Calculated properties

At the r²SCAN level, Zr2CdN [Cmcm, orthorhombic] shows a Debye temperature (elastic) of 423.8 K.
At the r2SCAN+D3(BJ) level, LiCaCl3 [Cmc2_1, orthorhombic] shows a crystallographic density Dx of 2.323 g/cm^3, an avg. NN distance rNN of 2.449 Å, a lattice parameter along the a axis of 4.799 Å, a lattice constant b of 14.45 Å, a c-axis lattice parameter of 6.324 Å and a Ca-site bond length averaged over the 4 nearest neighbours of 2.765 Å.
According to HSE, FeCo2Al3 [I4/mmm, tetragonal] has a B0 of 203 GPa.
At the LDA level, LaSH [P-6m2, hexagonal] (at 9 GPa) shows a conduction-band effective mass of 0.34 m_e.
At the r²SCAN level, Hf3TiC2S2 [P-3m1, trigonal] (-1.2% biaxial strain in the (0001) plane) (remark: doubtful: the average over energy may be far from the value at the Fermi level itself, and can even change the other way) shows a density of electronic states g(E) within roughly 0.4 eV on either side of the Fermi level of 0.204 states/eV per atom.
At the r²SCAN level, Cu2SiS3 [Imm2, orthorhombic] shows a crystallographic density Dx of 3.994 g/cm^3 and an avg. NN distance rNN of 2.180 Å. Experiment gives Cu2SiS3 (tetragonal) a density of 3.63 g/cm³ (300 K, low-temperature allotrope).
According to rVV10, C32H30O8S2 [P-1] (remark: without LO-TO splitting) has a maximum zone-center phonon frequency (no LO-TO splitting) of 3126 cm^-1.
At the vdW-DF-cx level, ZrTiAs2Se2 [C2/c, monoclinic] (remark: doubtful: it includes the strain energy of another functional's geometry) shows a total-energy difference E − E(ordered Imm2) of 2.690 meV atom⁻¹.
According to r2SCAN+D4, C6H6N2O4Se [Cc] has a conduction-band effective mass of 4.42 m_e.
At the HSE level, C15 YCo2 shows a total magnetic moment per atom of 0.63 μ_B/atom. In the lab, YCo2 (amorphous) shows a saturation moment per atom of 1.07 μB (approximate, moment per Co atom).
At the WC level, IrGa [R-3m, rhombohedral] (remark: doubtful: it includes the strain energy of another functional's geometry) shows a relative energy vs. the Pnma polymorph of 17.13 meV atom⁻¹.
At the GGA-PBEsol level, MnCoFe2Ni2 [P2/m, monoclinic] (on the lattice of MnCoPt2Ni2) shows an avg. NN distance rNN of 2.550 Å and a Fe-site bond length averaged over the 12 nearest neighbours of 2.597 Å.
According to GGA-PBEsol, Cr6CSe2 [C2/m, monoclinic] (on the lattice of Ti6CSe2) (remark: doubtful) has an avg. NN distance rNN of 2.138 Å and a first-shell ⟨d⟩ at the Cr site of 2.244 Å.
According to r²SCAN, NiCo6In [P4/mmm, tetragonal] has an atomic volume of 12.1 Å3/atom.
According to Stillinger-Weber (force field), Zn2Cd2S2SeTe [Amm2, orthorhombic] has an atomic volume of 25.1 Å3/atom.
At the GGA-PBEsol level, Pd5ZnBi [P4/mmm] (+3% biaxial strain in the (001) plane, other dimensions held) shows an E_strained − E_unstrained of 25.70 meV atom⁻¹ and a mean in-plane stress σ∥ (positive = tensile) of 7.604 GPa.
At the r2SCAN+D3(BJ) level, C4H9NO2Se [P-1, triclinic] (+1% uniaxial strain along [010], other dimensions held) shows an E_strained − E_unstrained of 0.184 meV atom⁻¹ and an applied uniaxial stress (σ > 0 for tension) of 0.569 GPa.
According to GGA-PBEsol, an ultrathin sheet of WMo2S6 (+4.5% biaxial strain in its plane) has an electron affinity χ of 4.85 eV.
At the PET-MAD-S 1.6 (machine-learned potential) level, Be3Hg2S3Te2 [I-4m2, tetragonal] shows a heat of formation of -0.53 eV per atom.
At the GGA-PBEsol level, CoPtCu6 [P-6m2, hexagonal] shows a B0 of 186 GPa.
At the PET-OMat-S (machine-learned potential) level, Ga2Te2ClBr [P-1] (P-1 order with 50% unlike pairs) (remark: doubtful: it includes the strain energy of another functional's geometry) shows a heat of formation of -0.70 eV per atom.
At the r²SCAN level, Ta4VPd [Amm2] (+3% uniaxial strain along [100], other dimensions held) (remark: doubtful) shows an E_strained − E_unstrained of 12.57 meV atom⁻¹.
At the LAK level, CoCu [P-6m2, hexagonal] (at 2 GPa) shows a total magnetic moment per atom of 0.90 μ_B/atom.
At the r²SCAN level, Mn4GaC2As [P-6m2] (at 3 GPa) shows an optical reflectance for 589 nm light of 52.60 %, a real refractive index (589 nm) of 3.626, an optical constant k at λ = 589 nm of 3.034, a real refractive index (193 nm) of 1.551 and an optical constant k at λ = 193 nm of 2.572.